Calculated properties

According to r2SCAN, Be2GeO4 [R-3] has a compression modulus of 175 GPa.
According to r2SCAN, Cu2ZrSi2 [I4/mmm] has a r²SCAN adsorption energy of OH of -0.90 eV, an adsorption energy E_ads of Cl at the r2SCAN level of -1.61 eV and an E_ads(Cl) − E_ads(OH) (r²SCAN) of -0.709 eV.
At the r2SCAN+rVV10 level, SrK4I6(02-21) surface [R-3c] shows a surface energy of 0.23 J/m².
According to r2SCAN+rVV10, a neutral vacancy on the selenium sublattice in HgCuAgSiSe4 [Pc] has a change in net magnetic moment per vacancy of 0.00 μB.
According to r2SCAN+rVV10, LaGe [Pnma] has an elongation of the equilibrium morphology of 1.11, a degree of flatness of the equilibrium particle shape of 1.07, a percentage of total facet area from the dominant form in the equilibrium morphology of 36 %, a weighted surface energy of the Wulff shape of 1.015 J/m², an E_f of a 5 nm nanoparticle of -0.729 eV/atom and an equilibrium crystal shape (ECS) sphericity Ψ of 0.93.
According to r2SCAN, the (0001) surface of SrAl2Sb2O7 [R32] has a surface energy of 0.75 J/m².
At the r2SCAN level, Fe6ZrGe6(0001) surface [P6/mmm] shows a work function of 5.13 eV.
At the r2SCAN level, Al2MgSc(101) surface [P4/mmm] shows a surface energy of 1.48 J/m².
At the optB86b-vdW level, Nb3Te2 [I4/mmm] shows an IP of the freestanding monolayer of 4.02 eV, a vacuum level difference across the freestanding monolayer of 0.00 eV, a calculated bandgap difference ΔE_g (isolated layer minus bulk crystal) of 0.00 eV, a net magnetic moment per unit area of a freestanding monolayer of 0 μB per nm² and an exfoliation energy per unit area of 30.7 meV Å⁻².
At the r2SCAN level, CaS3(111) surface [P-42_1m] shows a surface energy of 0.33 J/m².
According to r2SCAN, WErN2 [Pnma] has a mass per unit volume of 13.47 g cm⁻³, a decomposition energy ΔE_d (compound minus competing phases) of -40 meV atom⁻¹ and a density of states at the Fermi energy of 0.05 per eV per atom.
At the r2SCAN+rVV10 level, SnNi6TeSe [I4mm] shows an atomic volume of 14.2 Å3/atom.